Computed values

Formula  Case  Functional  Remark  Result
aqueous OH⁻ attack on the Si-H bond of Si(SiH$_3$)$_2$(OH)-H, a cluster model of silicon, in the presence of N(CH$_3$)$_4$⁺  associative reaction path, 1 M etchant as a preformed complex, 3 added explicit waters  ωB97M-V/SMD//B3LYP-D4  this method missed its lab check  ΔG of the reactant complex vs. separated reactants (25 °C) -21.2 kJ mol⁻¹; activation free energy ΔG‡ from the isolated reactants to TS1 at 25 °C (H transfer with formation of the Si-O bond) 27.1 kJ mol⁻¹; Gibbs free energy of the first intermediate (adduct) relative to the separated reactants at 25 °C 2.1 kJ mol⁻¹; relative free energy of the bond-cleaved second intermediate bearing a new group on its center (25 °C, sum of isolated reactants set to zero) 16.3 kJ mol⁻¹; G(product complex) − G(separated reactants) at 25 °C -96.9 kJ mol⁻¹
the aqueous oxidation of the Si-Si bond of SiH2(SiH3)-SiH3 (a cluster model of silicon) by H2O2  4 further explicit waters, etchant at 1 mol/L, multistep oxidation  r²SCAN-D4/SMD//B3LYP-D4  this method missed its lab check  ΔG of the reactant complex vs. separated reactants (25 °C) 28.3 kJ mol⁻¹; relative Gibbs energy of the intermediate (bond unbroken, 25 °C, separated reactants = 0) 81.2 kJ mol⁻¹; Gibbs free energy change from the free reactants to the second transition state (Si–O bond forms as the Si–Si and O–O bonds break) at 25 °C 85.3 kJ mol⁻¹; G(product complex) − G(separated reactants) at 25 °C -454.2 kJ mol⁻¹
aqueous scission of the silicon–oxygen bond in SiH$_2$(GeH$_3$)-OH (a molecular model for SiGe) by HF in the presence of H$_3$O⁺  associative reaction path, 1 M etchant as a preformed complex, 3 added explicit waters  r²SCAN-D4/SMD//B3LYP-D4  this method missed its lab check  ΔG of the reactant complex vs. separated reactants (25 °C) 25.6 kJ mol⁻¹; Gibbs free energy of the first transition state (Si-F bond formation and 3 H transfers) relative to the separated reactants at 25 °C 45.8 kJ mol⁻¹; G(adduct intermediate) − G(separated reactants) at 25 °C 13.7 kJ mol⁻¹; G(product complex) − G(separated reactants) at 25 °C 6.0 kJ mol⁻¹
aqueous scission of the indium–nitrogen bond in In(NH$_2$)$_2$(NH$_3$)-NHIn(NH$_2$)$_2$(NH$_3$) (a molecular model for InN) by HF in the presence of H$_3$O⁺  with 3 extra waters treated explicitly, 1 mol L⁻¹ preassembled etchant, metal first coordinates the incoming group  r²SCAN-D4/SMD//B3LYP-D4  this method missed its lab check; includes the metal's uptake of water; the metal may hold too few waters; forms with a further bridge, which can be much lower, were left out  ΔG of the reactant complex vs. separated reactants (25 °C) -420.8 kJ mol⁻¹; G(TS1) − G(separated reactants) for In–F formation at 25 °C -383.7 kJ mol⁻¹; relative Gibbs energy ΔG of the intermediate (bond uncleaved, incoming non-water group bound to the metal, 25 °C, separated reactants as zero) -437.7 kJ mol⁻¹; free energy of the second transition state (In–N bond breaking) relative to the isolated reactants at 25 °C -354.2 kJ mol⁻¹; G(product complex) − G(separated reactants) at 25 °C -431.2 kJ mol⁻¹
hydrolytic cleavage of the gallium–nitrogen bond of the GaN model compound Ga(OH)$_2$(H$_2$O)-NH$_2$ by H$_3$O⁺ in aqueous acid  1 M etchant, +3 explicit H2O, hydrolytic cleavage  LC-ωPBE-D3(BJ)/SMD//B3LYP-D4  this method missed its lab check; includes the metal's uptake of water; the metal may hold too few waters  ΔG of the reactant complex vs. separated reactants (25 °C) -9.2 kJ mol⁻¹
the aqueous cleavage of the Si-F bond of Si(SiH3)3-F (a cluster model of silicon after a halogen's etch) by acid hydrolysis with H3O⁺  4 further explicit waters, etchant at 1 mol/L, associative path  LC-ωPBE-D3(BJ)/SMD//B3LYP-D4  this method missed its lab check; probably too high, as the hydronium must stay beside the bond  ΔG of the reactant complex vs. separated reactants (25 °C) 27.2 kJ mol⁻¹; G(adduct intermediate) − G(separated reactants) at 25 °C 66.1 kJ mol⁻¹; G(product complex) − G(separated reactants) at 25 °C 40.3 kJ mol⁻¹
Ge(GeH$_3$)$_3$-H germanium model cluster with its Ge-H bond oxidized by H$_2$O$_2$ + NH$_3$ in aqueous solution  extra explicit H2O: 3, etchant: 1 M and preassociated, oxidation: single-step  ωB97M-V/C-PCM//B3LYP-D4  this method missed its lab check  ΔG of the reactant complex vs. separated reactants (25 °C) 41.7 kJ mol⁻¹; G(product complex) − G(separated reactants) at 25 °C -315.7 kJ mol⁻¹
the aqueous cleavage of the Si-Si bond of SiH(SiH3)2-SiH3 (a cluster model of silicon) by OH⁻  1 further explicit water, etchant at 1 mol/L, associative path  LC-ωPBE-D3(BJ)/SMD//B3LYP-D4  this method missed its lab check; with so few waters the separated reactants lie too high, so the etchant seems too reactive  ΔG of the reactant complex vs. separated reactants (25 °C) 29.1 kJ mol⁻¹; G(TS1) − G(separated reactants) for Si–O formation at 25 °C 40.9 kJ mol⁻¹; Gibbs free energy of the first intermediate (adduct) relative to the separated reactants at 25 °C 22.7 kJ mol⁻¹; Gibbs energy change from the separated reactants to transition state 2 (Si–Si bond scission) at 25 °C 40.3 kJ mol⁻¹; relative free energy of the bond-cleaved second intermediate bearing a new group on its center (25 °C, sum of isolated reactants set to zero) 35.5 kJ mol⁻¹; free energy of the third activated complex (H transfer) relative to the sum of the individual reactant free energies at 25 °C 35.5 kJ mol⁻¹
the aqueous cleavage of the Si-O bond of Si(CH2CH2CF3)(CH3)2-OSiH3 (a cluster model of a silylated oxide or low-k film) by F⁻  3 further explicit waters, etchant at 1 mol/L, associative path  PBE0-D3(BJ)/SMD//B3LYP-D4  this method missed its lab check  ΔG of the reactant complex vs. separated reactants (25 °C) 38.7 kJ mol⁻¹; G(TS1) − G(separated reactants) for Si–F formation at 25 °C 96.3 kJ mol⁻¹; G(adduct intermediate) − G(separated reactants) at 25 °C 88.3 kJ mol⁻¹; free energy of the second transition state (Si–O bond breaking) relative to the isolated reactants at 25 °C 89.6 kJ mol⁻¹; G(product complex) − G(separated reactants) at 25 °C 58.0 kJ mol⁻¹
the aqueous oxidation of the Si-Si bond of SiH(SiH3)(OH)-SiH3 (a cluster model of silicon) by H2O2 with F⁻  3 further explicit waters, etchant at 1 mol/L, its parts already together, multistep oxidation  ωB97M-V/C-PCM//B3LYP-D4  this method missed its lab check  ΔG of the reactant complex vs. separated reactants (25 °C) 8.3 kJ mol⁻¹; activation free energy ΔG‡ from the isolated reactants to TS1 at 25 °C (H transfer with formation of the Si-O bond) 60.5 kJ mol⁻¹; G(adduct intermediate) − G(separated reactants) at 25 °C 36.4 kJ mol⁻¹; ΔG‡ of TS2 for Si–O formation with Si–Si cleavage, O–O cleavage and H transfer at 25 °C, measured from the separated reactants 66.5 kJ mol⁻¹; G(product complex) − G(separated reactants) at 25 °C -514.4 kJ mol⁻¹
Si–O bond cleavage in Si(OH)F$_2$-OSi(OH)$_3$ (SiO$_2$ cluster model) by HF with HCl in aqueous solution  associative reaction path, 1 M etchant as a preformed complex, 3 added explicit waters  r²SCAN-D4/SMD//B3LYP-D4  this method missed its lab check  ΔG of the reactant complex vs. separated reactants (25 °C) 9.6 kJ mol⁻¹; G(TS1) − G(separated reactants) for Si–F formation at 25 °C 32.6 kJ mol⁻¹; Gibbs free energy of the first intermediate (adduct) relative to the separated reactants at 25 °C 13.0 kJ mol⁻¹; ΔG of TS2 vs. separated reactants (H transfer, 25 °C) 18.5 kJ mol⁻¹; G(INT2, adduct) − G(separated reactants) at 25 °C 19.7 kJ mol⁻¹; ΔG(separated reactants → Si-O cleavage TS3) at 25 °C 28.1 kJ mol⁻¹
oxidation of the Si-H linkage of cluster SiH$_2$(NH$_2$)-H (H-rich nitride/polysilazane model) by H$_2$O$_2$ in H2O  explicit solvation by 3 extra waters, 1 molar etchant, oxidation in more than one elementary step  ωB97M-V/SMD//B3LYP-D4  this method missed its lab check  ΔG of the reactant complex vs. separated reactants (25 °C) 18.8 kJ mol⁻¹; G(adduct intermediate) − G(separated reactants) at 25 °C -20.7 kJ mol⁻¹; G(product complex) − G(separated reactants) at 25 °C -448.8 kJ mol⁻¹
SiH$_2$(SiH$_3$)-H + H$_2$O$_2$ + F⁻ reaction in water oxidizing the Si-H bond (silicon cluster model)  3 additional explicit water molecules, 1 M preassociated etchant, stepwise oxidation  ωB97M-V/C-PCM//B3LYP-D4  this method missed its lab check  ΔG of the reactant complex vs. separated reactants (25 °C) 29.6 kJ mol⁻¹; G(TS1) − G(separated reactants) for Si–F formation at 25 °C 60.8 kJ mol⁻¹; G(adduct intermediate) − G(separated reactants) at 25 °C 52.6 kJ mol⁻¹; G(TS2) − G(separated reactants) for H–O bond making, Si–H and O–O bond breaking and H transfer at 25 °C 126.0 kJ mol⁻¹; G(product complex) − G(separated reactants) at 25 °C -390.4 kJ mol⁻¹
breaking of the Sn-O bond in a cluster model of SnO, Sn(OH)-OSnOH, on reaction with H$_3$PO$_4$ in the aqueous phase  extra explicit waters: 3, etchant: 1 M, path: new group binds to the metal first  PBE0-D3(BJ)/SMD//B3LYP-D4  this method missed its lab check; includes the metal's uptake of water; the metal may hold too few waters; forms with a further bridge, which can be much lower, were left out  ΔG of the reactant complex vs. separated reactants (25 °C) -106.2 kJ mol⁻¹; G(TS1) − G(separated reactants) for Sn–O formation at 25 °C -94.1 kJ mol⁻¹; relative Gibbs energy ΔG of the intermediate (bond uncleaved, incoming non-water group bound to the metal, 25 °C, separated reactants as zero) -121.2 kJ mol⁻¹; G(product complex) − G(separated reactants) at 25 °C -103.0 kJ mol⁻¹
cleavage of the Al–N bond by aqueous HF$_2$⁻ in the Al(NH$_2$)$_2$(NH$_3$)-NHAl(NH$_2$)$_2$(NH$_3$) cluster model of AlN  extra explicit waters: 3, etchant: 1 M, path: new group binds to the metal first  r²SCAN-D4/SMD//B3LYP-D4  this method missed its lab check; includes the metal's uptake of water; the metal may hold too few waters; forms with a further bridge, which can be much lower, were left out  ΔG of the reactant complex vs. separated reactants (25 °C) -205.5 kJ mol⁻¹; G(TS1) − G(separated reactants) for Al–F formation at 25 °C -176.3 kJ mol⁻¹; relative Gibbs energy ΔG of the intermediate (bond uncleaved, incoming non-water group bound to the metal, 25 °C, separated reactants as zero) -217.0 kJ mol⁻¹; free energy of the second transition state (Al–N bond breaking) relative to the isolated reactants at 25 °C -171.7 kJ mol⁻¹; G(product complex) − G(separated reactants) at 25 °C -238.2 kJ mol⁻¹
the aqueous cleavage of the Ti-O bond of TiF3-OSi(OH)3 (a cluster model of a silicate of Ti) by HF2⁻  3 further explicit waters, etchant at 1 mol/L, a path on which the metal first binds the new group  LC-ωPBE-D3(BJ)/SMD//B3LYP-D4  this method missed its lab check; includes the metal's uptake of water; the metal may hold too few waters; forms with a further bridge, which can be much lower, were left out  ΔG of the reactant complex vs. separated reactants (25 °C) -44.8 kJ mol⁻¹; activation free energy ΔG‡ from the isolated reactants to TS1 at 25 °C (H transfer with formation of the Ti-F bond) -10.7 kJ mol⁻¹; relative Gibbs energy of intermediate 1 (bond intact, new group other than H2O on the metal center, 25 °C, separated reactants = 0) -60.7 kJ mol⁻¹; Gibbs free energy of TS2 (Ti–F bond formation) relative to the separated reactants at 25 °C -30.7 kJ mol⁻¹; ΔG(IM2) relative to isolated reactants (bond unbroken, new metal-bound group other than H₂O, T = 25 °C) -55.8 kJ mol⁻¹; IM3 free energy (ΔG) measured from the separate reactants at 25 °C with a new group other than water attached to the metal before bond cleavage -76.0 kJ mol⁻¹